At the r²SCAN+rVV10 level, tetragonal Nb<sub>4</sub>KO<sub>5</sub>F (P4/mmm) shows a DOS within ~0.4 eV of E<sub>F</sub> of 0.202 states/eV per atom.